At the r²SCAN+U+rVV10 level, Li₂MnCl₄ [Imma] shows a mass density of 2.48 g/cc and a formation energy ΔEcp relative to the most competing phases of 0 meV/atom.
At the r²SCAN level, Ba₃SiO₃ [I-42m] shows a mass density of 5.32 g/cc, a formation energy ΔEcp relative to the most competing phases of 20 meV/atom and a cohesive energy (E_coh) of 5.27 eV/atom.
At the r²SCAN level, TiIr₂Sn₂ [P-3m1] shows a mass density of 12.01 g/cc, a cohesive energy (E_coh) of 5.60 eV/atom and an electronic density of states at the Fermi level N(EF) of 0.056 per eV per atom.
At the r²SCAN level, Sr₂CaUO₆ [C2/m] shows a mass density of 5.94 g/cc, a formation energy ΔEcp relative to the most competing phases of 18 meV/atom and a cohesive energy (E_coh) of 6.19 eV/atom.
According to r²SCAN, La₂PtSi₂ [Cmcm] has a mass density of 7.37 g/cc, a formation energy ΔEcp relative to the most competing phases of 46 meV/atom, a cohesive energy (E_coh) of 5.61 eV/atom and an electronic density of states at the Fermi level N(EF) of 0.63 per eV per atom.
At the r²SCAN+rVV10 level, Na₂TcO₃ [C2/m] shows a mass density of 4.76 g/cc, a formation energy ΔEcp relative to the most competing phases of -80 meV/atom and a cohesive energy (E_coh) of 4.76 eV/atom.
At the r²SCAN+rVV10 level, Ga₂HfS₄ [P-3m1] shows a mass density of 4.82 g/cc, a formation energy ΔEcp relative to the most competing phases of 1 meV/atom and a cohesive energy (E_coh) of 4.79 eV/atom.
At the r²SCAN+rVV10 level, CaMn₂P₂ [P-3m1] shows a mass density of 3.65 g/cc, a formation energy ΔEcp relative to the most competing phases of -115 meV/atom and a cohesive energy (E_coh) of 4.23 eV/atom.